DFT results

r2SCAN+U run on nickel chromium oxide (Ni3Cr2O8) in #20 finished: average on-site force constant of Ni = 191 N/m, average on-site force constant of Cr = 648 N/m, average on-site force constant of O = 224 N/m
r2SCAN run on strontium cadmium phosphide (SrCd2P2) in #164 finished: electron Fröhlich coupling constant = 0.368, polaron binding energy for electrons = 12 meV, e⁻ polaron eff. mass = 0.14 m_0, Fröhlich α (holes) = 0.605, hole polaron binding energy = 20 meV, m_pol (holes) = 0.42 m_0
r2SCAN run on magnesium tetraborate (MgB4O7) in #63, absolute temperature 600 K finished: lattice heat conductivity = 15 W/m-K, monoisotopic lattice thermal conductivity = 15 W/m-K, lattice thermal conductivity at a grain size of 100 nm = 11 W/m-K, lattice heat diffusivity = 3.4 mm²/s, CV per unit volume = 4.36 MJ/(m³ K), heat-capacity-weighted mean anharmonic linewidth relative to frequency (%) = 1.6
r2SCAN run on half-Heusler LiAlSi finished: electron Fröhlich coupling constant = 0.132, polaron binding energy for electrons = 6.9 meV, e⁻ polaron eff. mass = 0.27 m_0, Fröhlich α (holes) = 0.140, hole polaron binding energy = 7.3 meV, m_pol (holes) = 0.27 m_0